Computed values

According to r2SCAN+rVV10, chalcopyrite BeSiN2 (I-42d, tetragonal) has a formation energy of -1.46 eV per atom.

At the r2SCAN+rVV10 level, Sb2Se3 (C2/m, monoclinic) shows a formation energy of -0.27 eV per atom. In experiments on Sb2Se3 (Pnma), the formation enthalpy is -30.5 kcal/mol (298 K, high-temperature calorimetry).

According to Boltzmann equation in r2SCAN, La3TaO7 (Pnma) (temperature: 300) has a mean lattice thermal conductivity in r2SCAN at 300 K of 1.85 W/(m K), a lattice thermal conductivity in its worst direction at 300 K by the Boltzmann equation in r2SCAN of 1.43 W/(m K), a ratio of the best direction's lattice thermal conductivity to the worst's at 300 K by the Boltzmann equation in r2SCAN of 1.71, a mean width of the phonons, as a share of their frequency, in r2SCAN at 300 K of 5.5 % and a share of the lattice thermal conductivity that is tunnelling between modes at 300 K by the Boltzmann equation in r2SCAN of 35.93 %.

At the TASK level, rhombohedral Lu6MoO12 shows a calculated band gap of 2.46 eV.

At the Boltzmann equation in the hybrid HSE06 level, TaBO4 (I41/amd) (temperature: 300) shows a mean lattice thermal conductivity at 300 K by the Boltzmann equation in HSE06 of 48.37 W/(m K), a lattice thermal conductivity in its worst direction at 300 K by the Boltzmann equation in HSE06 of 44.77 W/(m K), a ratio of the best direction's lattice thermal conductivity to the worst's at 300 K by the Boltzmann equation in HSE06 of 1.24, a mean width of the phonons, as a share of their frequency, at 300 K by the Boltzmann equation in HSE06 of 0.62 % and a share of the lattice thermal conductivity that is tunnelling between modes at 300 K by the Boltzmann equation in HSE06 of 0.94 %.

According to r²SCAN, Sn2Sb2Se5 (P-3m1) has a magnetic moment of 0.00 μB per atom.

According to GGA-PBEsol, Fe2RuTe6 (P-31m, trigonal) has a shear modulus of 83 GPa and a Young's modulus of 200 GPa.

At the r²SCAN level, the (110) surface of YNb2N4 (Cmcm) shows a surface energy of 1.52 J/m².

According to GGA-PBEsol, KCaAg8Au2(1 2 0) surface (Pmmm, orthorhombic) has a surface energy of 0.83 J/m².

At the r2SCAN+rVV10 level, InBi2 (P6/mmm, hexagonal) shows a formation energy of 0.07 eV per atom.

According to perturbation theory (r2SCAN+U), TlCuO (P2_1/m, monoclinic) has an electronic permittivity, as AMSET was given it of 7.3.

At the a photodiode's simulation (drift-diffusion, with HSE06's gap and AMSET on r2SCAN's bands) level, Mg5Te4Se (P3m1) shows a photodiode bandwidth of 4.97 GHz, a bandwidth-efficiency product of 4.94 GHz, a saturation current density of 342.4 A/cm² and a quantum efficiency at 355 nm of 99 %.